According to PBEsol on HSE06 geometries, the Ti_Hf-F_O associate in ordered Hf0.5Zr0.5O2 in Pc (polar orthorhombic phase, Hf and Zr in alternate (001) planes, charge 0, spin 1/2, on the O site with 2 Hf and 1 Zr at a mean 2.11 Å, about C1 symmetry, nucleus: Zr with 7 O at 2.04 to 2.25 Å, 3.35 Å from the atom with the most spin) (remark: hardly checked against measurements for such a metal; the isotropic part is numerically unsure by about 3 MHz; the isotropic part lacks core polarization) has a ⁹¹Zr isotropic hyperfine coupling constant of -8.30 MHz.

According to r²SCAN, SiC in F-43m (under uniaxial tension along [210], all other stress components relaxed) has a frequency of the softest non-translational phonon mode in a small supercell under 22.5% tensile strain (negative values denote imaginary modes) of 6.77 THz.

According to r2SCAN+rVV10//rev-vdW-DF2, the reaction Si2Cl6* → 2 SiCl3* on Si-terminated TaSi2(10-12) precovered with 15.7 F per nm² (1.53 nm² cell) (remark: the same calculation in rev-vdW-DF2 missed its lab check on clean surfaces' barriers; the surface itself rearranges; the layer rearranges into a lower form than its reference; the layer has a lower arrangement that the search missed; the barrier may be far too high, as the path may not begin at the reactant's lowest pose; counts from the reactant's rearranged layer; the top may be too high, as its layer is in a higher form than the reactant's; the search may have missed a lower arrangement of the layer; may include a further rebuilding of the surface; further bonds break past the saddle) has a forward activation barrier from the adsorbed reactant of 4.49 eV.

At the PBEsol ΔSCF on r2SCAN+rVV10 geometries level, a surface Hf atom (bonded to 3 O and 4 F, and to C of the adsorbate; 2.2 Å below the adsorbate-free surface's top heavy atom) beside intact adsorbed InMe3 on fluorinated monoclinic HfO2(-111), with 18.3 F per nm² (coverage 0.76 per nm²) (remark: its lab check passed, but had no case like this; the surface is metastable, as it has a lower form; partly dissociated, with a bond stretched by over 18%; its calibration, in a metal, may not carry over; at best metastable, as a reacted form is lower; a bond of the surface opens; less sure for a transition metal in a compound) shows a Hf 4f7/2 core-level binding energy (CLBE, from the surface's pre-adsorption vacuum level, aligned to one measured peak) of 23.79 eV.

At the r2SCAN molecular dynamics level, the recoil ejection of H from the surface of slab of Si0.5Ge0.5(100)-(2×1) with each dimer atom capped by a single H and HCl subsequently added at an areal density of 4.9 nm⁻² (primary knock-on atom H, 1.98 Å deeper than the outermost atom, 1 H–Ge bond to the slab, directed along the normal toward vacuum, 1.22 nm² cell, 0 K) (remark: not checked against measurements) shows an estimated outward kinetic energy of the ejected H atom after a recoil of 3.443 eV of 0.15 eV and an estimated outward kinetic energy of the ejected H atom after a recoil of 4.85 eV of 1.54 eV.

According to rev-vdW-DF2, the band of the antisymmetric N-H stretch of NH2 bonded to Hf (2 modes per cell) at the reacting site after the step N-Hf(NH2)(NEtMe)2* + NH3 → N-Hf(NH2)2(NEtMe)* + HNEtMe (earlier: Hf(NEtMe)4 binds at N-H and loses NEtMe as HNEtMe, then NH3 replaces the grafted group's NEtMe with NH2, releasing HNEtMe) on (0001)-oriented β-Si3N4 with 6.0 NH2 and 6.0 NH surface species per nm² (computational cell 1.5 nm² in area) (remark: the product may have lower forms) has a d_avg of the bonds involved in the stretching mode of 1.022 Å.

At the HSE level, Ag_Ti in rutile TiO2 in P42/mnm (charge -2, spin 1/2, about C2h symmetry, nucleus: O with 2 Ti at 1.85 Å and 1 Ag at 2.12 Å, 2.12 Å from the atom with the most spin, mean of 2 alike) shows an a_iso(¹⁷O) of -42.1 MHz, an anisotropic part b of the ¹⁷O hyperfine interaction (A∥ = a_iso + 2b) of -7.29 MHz, a ¹⁷O quadrupole coupling constant of -2.62 MHz, a nuclear quadrupole coupling asymmetry η of 0.39, a Voronoi atomic spin population ρ of 0.045 electrons and a s-orbital spin population in the atom's PAW sphere of 0.005 electrons.

At the HSE06 on r2SCAN geometries level, an O atom (bonded to 2 In and 1 Zn; to 3 In and 1 Zn without the defect; 3.00 Å from the defect) at interstitial H (charge +1; as a hydroxyl; nearest metals In at 2.6 Å, In at 2.6 Å, Zn at 2.7 Å, In at 2.8 Å and In at 3.3 Å) in a-In–Ga–Zn–O with cation ratio In:Ga:Zn = 10:1:1 (remark: such values missed their lab check; a learned potential made the glass) shows a ¹⁷O quadrupole coupling C_Q (eQV_zz/h) of 4.69 MHz.

At the rev-vdW-DF2 level, the reaction Ru(Me-amd)2(CO)2* → Ru(Me-amd)(CO)2* + Me-amd* on Al-terminated RuAl(100) precovered with 22.3 Ru per nm² (1.61 nm² cell, Me-amd: N,N'-dimethylacetamidinate) (remark: this method missed its lab check on clean surfaces' barriers; an adsorbed state may be short-lived; the surface itself rearranges; the layer rearranges into a higher form than its reference, and a lower one may exist; the search may have missed a lower arrangement of the layer; no saddle, as the path falls straight to the products) shows a maximum energy along the proposed reaction path, relative to the adsorbed reactant of 0.05 eV.

According to transition-state theory on r2SCAN+rVV10, the reaction Zn-O + NH3 → Zn-NH2 + H-O of one molecule with one Zn-O bond in ZnSnO3 glass (attack on Zn in one ZnO6 unit, breaking a representative 2.1 Å bond to O with 3 Zn and 1 Sn neighbors at 89°, 107° and 148° to that bond) (remark: not checked against measurements; a learned potential made the glass; other bonds change too; the search is unsure in glasses with a metal; includes the molecule's move from another atom, where it may react more easily; no tunnelling or back reaction) has a log₁₀ k (k in s⁻¹, from the reactant complex, 400 °C) of 9.8 and a log₁₀ k (k in s⁻¹, from the reactant complex, 900 °C) of 11.2.

According to HSE, Hg_C in diamond (C) (charge +1, spin 3/2, about Td symmetry, nucleus: C with 3 C at 1.49 Å and 1 Hg at 1.94 Å, with the most spin, mean of 4 alike) has an A_iso(¹³C) of 17.8 MHz, a dipolar ¹³C hyperfine coupling constant T (A∥ = a_iso + 2T) of 16.7 MHz, a Voronoi atomic spin population ρ of 0.418 electrons, a s-orbital spin population in the atom's PAW sphere of 0.017 electrons and a PAW-sphere p spin population of the atom of 0.279 electrons.

At the binary-encounter-Bethe (BEB) theory on G0W0 levels//ωB97X-D3(BJ) level, gaseous RuI(CO)4 (name: tetracarbonyliodoruthenium) (remark: not checked against measurements) shows a total electron-impact ionization cross section at 8 eV of 0.0336 Å², a total electron-impact ionization cross section at 10 eV of 0.742 Å², a total electron-impact ionization cross section at 12 eV of 2.34 Å², a total electron-impact ionization cross section at 15 eV of 4.74 Å², a total electron-impact ionization cross section at 20 eV of 8.87 Å² and a total electron-impact ionization cross section at 30 eV of 15.7 Å².

At the HSE level, the v_O-La_Zr associate in monoclinic ZrO2 in P21/c (charge +2, spin 1/2, on the O site with 3 Zr at a mean 2.09 Å, about C1 symmetry, nucleus: O with 3 Zr at 2.15 to 2.62 Å and 1 O at 2.43 Å, with the most spin) shows a ¹⁷O HFC principal value Aii (lowest in magnitude) of 65.8 MHz, a ¹⁷O principal hyperfine coupling constant (middle by magnitude) of 68.6 MHz, a principal component of A(¹⁷O) with the largest absolute value of -281 MHz and a core correction A1c to the ¹⁷O Fermi-contact hyperfine coupling of 100 MHz.

According to LDA, In2S3 bilayer (α-In2Se3 type) with the upper layer fourfold side up on the lower layer fourfold side down, sliding from AbBcA BaCcB to AbBcA CbAaC (at 2 GPa vertical pressure, sites listed from the bottom up, capitals for anions) (remark: not checked against measurements; a layer's own planes slip at some shifts, so it may keep its form only by symmetry) has a fixed lattice constant (a = a_monolayer) of 3.824 Å, a change in the vacuum-to-vacuum electric potential difference, top minus bottom of -61.2 mV and a 2D switchable OOP polarization (half the absolute change in dipole moment per area) of 0.271 pC/m.

According to r2SCAN+rVV10, the reaction C=C + HBr → C(Br)-CH of one molecule with one C=C bond in a-C:H with 36 at.% H (modeled as C96H54) (at one 1.35 Å bond picked for a low transition state, with the attacked C bonded to 1 H and 2 C, and the double bond's other C to 1 H and 2 C at angles of 118° and 125° to the bond) (remark: this method missed its lab check on reaction energies; the glass is a bond-switching model) has a ΔGr (T = 25 °C, pi = 1 bar for every gas) of 0.41 eV, a ΔGr (T = 400 °C, pi = 1 bar for every gas) of 1.03 eV and a ΔGr (T = 900 °C, pi = 1 bar for every gas) of 1.85 eV.

According to r²SCAN, Ge diffusing interstitially in BN in F-43m (path: the lowest for long-range travel, charge +2) (remark: not checked against measurements) has a migration energy of 4.96 eV.

According to TASK, N on O's site near the interface of SiO2 on Si(001) (0.5 Å into the amorphous SiO2 from interface 2, at a site bonded to 2 Si) (remark: one site in one model; shallow levels aren't counted) has a q for all EF within the Si band gap of -1 e.

According to HSE, the O_i-Y_La associate in hexagonal La2O3 (charge -1, spin 1/2, about Cs symmetry, nucleus: La with 8 O at 2.37 to 3.21 Å, 2.39 Å from the atom with the most spin, mean of 2 alike) (remark: this charge is never the stable one) has a Voronoi atomic spin population ρ of -0.009 electrons, a PAW-sphere p spin population of the atom of -0.001 electrons, an atomic d spin population ρd (PAW sphere) of -0.004 electrons and a f component of the site's PAW-sphere spin magnetisation of -0.002 electrons.

According to RPBE//rev-vdW-DF2, dissociation of adsorbed Si3H8 into SiH3SiH2SiH2* and H* on Si-terminated MoSi2(112) (tetragonal phase) bearing 9.7 CO per nm² (slab area 1.24 × 10⁻¹⁴ cm² per cell) (remark: the surface itself rearranges; the layer rearranges into a lower form than its reference; the layer has a lower arrangement that the search missed; counts from the reactant's rearranged layer; the top may be too high, as its layer is in a higher form than the reactant's; may include a further rebuilding of the surface; the reactant is unbound in this method, so this means little; the top lies below the separated reactants or products) has a forward activation barrier from the adsorbed reactant of 1.37 eV.

At the ωB97M-V//ωB97X-D3(BJ) level, the gas-phase dissociative ionization e⁻ + CoFCl(tmeda) → CoF(tmeda) + Cl⁺ + 2 e⁻ (tmeda: tetramethylethylenediamine) (remark: not checked against measurements) shows a thermodynamic threshold energy at 0 K of 17.54 eV.

At the PBE0-D3(BJ)/SMD//B3LYP-D4 level, the aqueous cleavage of the Ti-N bond of Ti(OOH)(OH)2-NHTi(OH)3 (a cluster model of titanium nitride in peroxide) by HF (3 additional explicit waters, etchant concentration 1 mol/L, via initial coordination of the entering group to the metal) (remark: this method missed its lab check; includes the metal's uptake of water; the metal may hold too few waters; forms with a further bridge, which can be much lower, were left out) shows a Gibbs energy change ΔG for forming the prereaction complex from the separated reactants at 25 °C of -9.5 kJ mol⁻¹, a free energy of the Ti–F bond-forming transition state TS1 relative to the isolated reactants at 25 °C of 12.7 kJ mol⁻¹, a G(intermediate) − G(separated reactants) at 25 °C (bond intact, new non-aqua ligand on the metal) of -18.4 kJ mol⁻¹, a Gibbs energy of the Ti–N cleavage transition state (TS2) at 25 °C measured from the reactants at infinite separation of -11.1 kJ mol⁻¹ and a ΔG of the product complex vs. separated reactants (25 °C) of -109.8 kJ mol⁻¹.

According to one-shot HSE06 on r2SCAN+rVV10 orbitals and geometries, a free-standing (110) film of 6 cation layers cut from rutile (P42/mnm) SnO2 (2×1 cell, bare, doped with 1 Ti for Sn per 43 Å² cell, dopants in the middle layers) (remark: not checked against measurements; the k-mesh can miss a band edge) has an IE (higher-E_vac face) of 8.67 eV, a lower of the two faces' vacuum levels minus the valence band edge energy of 8.56 eV, a higher-vacuum-level-side electron affinity of 6.22 eV, an electron affinity (EA) on the lower-vacuum-level side of 6.11 eV and a calculated band gap Eg (counting any surface states) of 2.44 eV.

According to HSE, the C_i-Te_Si associate in Si (total magnetic moment 0 μB for q = +2 and 1 μB for q = +1) (remark: such values missed their lab check) has a reorganization energy in charge state +2, from the optimized geometry of charge state +1 of 0.69 eV, a dimensionless Huang–Rhys coupling constant S for the defect relaxing in charge state +2 from its charge +1 geometry of 22, a ħω_eff, charge state q = +2, along the +2/+1 configuration coordinate of 31 meV, a reorganization energy in charge state +1, from the optimized geometry of charge state +2 of 0.31 eV, a dimensionless Huang–Rhys coupling constant S for the defect relaxing in charge state +1 from its charge +2 geometry of 11 and a ħω_eff, charge state q = +1, along the +2/+1 configuration coordinate of 28 meV.

At the r2SCAN molecular dynamics level, the tungsten recoil atom in WSe2 (2H polytype (6 Se neighbours), 150-atom box at 0 K on the r2SCAN+rVV10 lattice, knock-on velocity parallel to [0.69 0.31 -1 -0.51], 31° from head-on at a bonded neighbour, clearing the Se atom 2.2 Å ahead by 1.3 Å, single 27.1 eV knock-on run) shows a distance of the primary knock-on atom (PKA) from its initial position at 96.69 fs of 2.91 Å, a distance of the primary knock-on atom (PKA) from its initial position at 139.27 fs of 3.64 Å, a distance of the primary knock-on atom (PKA) from its initial position at 209.97 fs of 4.18 Å, a distance of the primary knock-on atom (PKA) from its initial position at 315.87 fs of 3.80 Å, a distance of the primary knock-on atom (PKA) from its initial position at 476.4 fs of 2.97 Å and a distance of the primary knock-on atom (PKA) from its initial position at 707.81 fs of 2.81 Å.

At the transition-state theory on PBEsol with r2SCAN+rVV10's prefactor level, a single Sb adatom at an A step (with a square microfacet) of Re(0001) (remark: the same calculation in r2SCAN+rVV10 missed its lab check on barriers; the prefactor is assumed, and may be tenfold off) shows an exchange-mediated step-descent rate per path, 25 °C of 0.26 s⁻¹, an exchange-mediated step-descent rate per path, 100 °C of 92 s⁻¹, an exchange-mediated step-descent rate per path, 250 °C of 75000 s⁻¹ and an exchange-mediated step-descent rate per path, 400 °C of 3.1e+06 s⁻¹.

According to optB88-vdW//rev-vdW-DF2, atomic Cl adsorbed on Si-terminated MnP-type RhSi(011) (axes b < a < c) precovered with 12.6 Si per nm² (slab area 1.58 × 10⁻¹⁴ cm² per cell) (remark: the same calculation in rev-vdW-DF2 missed its lab check on clean surfaces; the surface itself rearranges; the search may have missed a lower arrangement of the layer) has an E_ads (negative if bound) of -3.61 eV and a change in adsorbate binding energy from the clean surface (positive = weakened, negative = strengthened) of 0.03 eV.

At the GGA-PBEsol level, the band of the antisymmetric W-O stretch of O bonded to Si and three W (the higher in wavenumber of 2 such; one mode per cell) at the reacting site after the step SiMe3(NMe2) → SiMe3* + NMe2* on W(110)-(2×1)-O with O in threefold hollows at half-monolayer coverage (computational cell 1.1 nm² in area) (remark: such values missed their lab check in r2SCAN+rVV10; the product may have lower forms) shows a band position (harmonic approximation) of 434 cm-1.

At the r2SCAN on r2SCAN+rVV10 geometries level, one triplet O2 molecule in La2Si2O7 glass (energetically preferred site in one glass model, centered 2.81 Å from the nearest atom of the unperturbed network, closest approach O–O at 2.65 Å) (remark: not checked against measurements; a learned potential made the glass; the search can miss sites where the gas takes an electron or reacts) shows a dissolution energy (referenced to the free gas, negative if favorable) of 0.03 eV.

According to r2SCAN-D4/SMD//B3LYP-D4, the oxidative attack of H2O2 on the In–P bond of the In(OH)2(H2O)–PH2 cluster model of InP in water (multistep oxidation, 1 extra explicit water, 1 M etchant) (remark: this method missed its lab check; the metal has fewer neighbors than in many solids, so may react far more easily than its film; the metal may hold too few waters; ωB97M-V's barriers on metals are below measured ones) has an activation free energy at 25 °C (largest rise from the reactants or any earlier minimum) of 73.7 kJ mol⁻¹ and a decadic logarithm of the Eyring–Polanyi rate per bond in s⁻¹ at 25 °C with etchant at 1 mol dm⁻³ of -0.1.

At the r²SCAN level, layered hexagonal (held flat) GaN with Gd on 33.3% of the cation sites (clamped to the wurtzite phase's (0001) plane at +2% biaxial strain, one quasi-random Ga32Gd16N48 cell) (remark: not checked against measurements) shows a total energy relative to the wurtzite-structure film of 280.8 meV per formula unit.

According to DD-PBE0, F at an interstitial site in amorphous In-Ga-Zn oxide (In:Ga:Zn = 1:3:2 at. ratio) (remark: a learned potential made the glass; not checked against measurements; a lower hop is often missed; one hop doesn't show how mobile it is) has a site-to-site standard deviation of the lowest single-hop migration barrier of F in charge state -1 of 0.33 eV.

At the rev-vdW-DF2 level, CH2C(CH2)NC(CH2)N on the Ni/Si-terminated NiSi(010) surface (b < a < c setting) (remark: this method missed its lab check; the surface itself rearranges) shows a ΔE_form with CH4, NH3 and H2 gases as the energy reference of 4.80 eV.